DFT-r2SCAN gives polar orthorhombic (Pca21) HfO₂ with Ce on 12.5% of the cation sites ((001) film at -2% biaxial strain, one quasi-random Hf28Ce4O64 cell, single domain, axis 1 the long one and 3 along the polarization as counted from fluorite) (remark: not checked against measurements) a second-order elastic constant C44 of 94 GPa, a second-order elastic constant C55 of 93 GPa and a second-order elastic constant C66 of 137 GPa.
DFT (LDA) predicts that La,V-codoped polar orthorhombic Hf₀.₅Zr₀.₅O₂ (Pca2₁) with 9.38% La and 9.38% V on the cation sites (stress-free, one quasi-random Hf13Zr13La3V3O64 cell, single domain, axis 1 the long one and 3 along the polarization as counted from fluorite) (remark: not checked against measurements) has a second-order elastic constant C44 of 66 GPa, a second-order elastic constant C55 of 47 GPa and a second-order elastic constant C66 of 81 GPa.
DFT-r2SCAN gives Pca2₁ ZrO₂ with 3.12% Y on cation sites and 1.56% Cl on anion sites (stress-free, one quasi-random Zr31YO63Cl cell, single domain, axis 1 the long one and 3 along the polarization as counted from fluorite) (remark: not checked against measurements) a second-order elastic constant C44 of 83 GPa, a second-order elastic constant C55 of 80 GPa and a second-order elastic constant C66 of 115 GPa.
DFT-HSE06 predicts that Si,Sn-codoped polar orthorhombic ZrO₂ (Pca2₁) with 3.12% Si and 3.12% Sn on the cation sites (stress-free, one quasi-random Zr30SiSnO64 cell, single domain, axis 1 the long one and 3 along the polarization as counted from fluorite) (remark: not checked against measurements) has a second-order elastic constant C44 of 81 GPa, a second-order elastic constant C55 of 52 GPa and a second-order elastic constant C66 of 100 GPa.
DFT-HSE06 gives Al,Mo-codoped polar orthorhombic HfO₂ (Pca2₁) with 6.25% Al and 3.12% Mo on the cation sites (stress-free, one quasi-random Hf29Al2MoO64 cell, single domain, axis 1 the long one and 3 along the polarization as counted from fluorite) (remark: not checked against measurements) a second-order elastic constant C44 of 86 GPa, a second-order elastic constant C55 of 50 GPa and a second-order elastic constant C66 of 103 GPa.
DFT-r2SCAN gives Mg,Ta-codoped polar orthorhombic HfO₂ (Pca2₁) with 3.12% Mg and 6.25% Ta on the cation sites (stress-free, one quasi-random Hf29Ta2MgO64 cell, single domain, axis 1 the long one and 3 along the polarization as counted from fluorite) (remark: not checked against measurements) a second-order elastic constant C44 of 94 GPa, a second-order elastic constant C55 of 89 GPa and a second-order elastic constant C66 of 131 GPa.
DFT (LDA) gives polar orthorhombic (Pca21) HfO₂ with La on 6.25% of the cation sites and compensating vacancies on 1.56% of the O sites ((111) film at +3% biaxial strain, one quasi-random Hf30La2O63 cell, single domain, axis 1 the long one and 3 along the polarization as counted from fluorite) (remark: not checked against measurements) a second-order elastic constant C44 of 76 GPa, a second-order elastic constant C55 of 45 GPa and a second-order elastic constant C66 of 82 GPa.
DFT-r2SCAN gives La,P-codoped polar orthorhombic HfO₂ (Pca2₁) with 6.25% La and 6.25% P on the cation sites (stress-free, one quasi-random Hf28La2P2O64 cell, single domain, axis 1 the long one and 3 along the polarization as counted from fluorite) (remark: not checked against measurements) a second-order elastic constant C44 of 58 GPa, a second-order elastic constant C55 of 36 GPa and a second-order elastic constant C66 of 74 GPa.
DFT-HSE06 gives La,Mo-codoped polar orthorhombic Hf₀.₅Zr₀.₅O₂ (Pca2₁) with 12.5% La and 6.25% Mo on the cation sites (stress-free, one quasi-random Hf13Zr13La4Mo2O64 cell, single domain, axis 1 the long one and 3 along the polarization as counted from fluorite) (remark: not checked against measurements; the polar phase is strongly distorted) a second-order elastic constant C44 of 63 GPa, a second-order elastic constant C55 of 27 GPa and a second-order elastic constant C66 of 75 GPa.
DFT-PBEsol gives Mg,W-codoped polar orthorhombic HfO₂ (Pca2₁) with 3.12% Mg and 3.12% W on the cation sites (stress-free, one quasi-random Hf30MgWO64 cell, single domain, axis 1 the long one and 3 along the polarization as counted from fluorite) (remark: not checked against measurements) a second-order elastic constant C44 of 87 GPa, a second-order elastic constant C55 of 87 GPa and a second-order elastic constant C66 of 126 GPa.
DFT-HSE06 gives polar orthorhombic (Pca21) ZrO2 with Ba on 3.12% of the cation sites and Mo on 3.12% of the cation sites (stress-free, one quasi-random Zr30BaMoO64 cell, single domain, axis 1 the long one and 3 along the polarization as counted from fluorite) (remark: not checked against measurements) a second-order elastic constant C44 of 77 GPa, a second-order elastic constant C55 of 50 GPa and a second-order elastic constant C66 of 93 GPa.
DFT-PBEsol predicts that polar orthorhombic (Pca21) ZrO₂ with Ho on 12.5% of the cation sites and compensating vacancies on 3.12% of the O sites (stress-free, one quasi-random Zr28Ho4O62 cell, single domain, axis 1 the long one and 3 along the polarization as counted from fluorite) (remark: not checked against measurements; a more distorted form of the stress-free polar phase is lower) has a second-order elastic constant C44 of 67 GPa, a second-order elastic constant C55 of 66 GPa and a second-order elastic constant C66 of 95 GPa.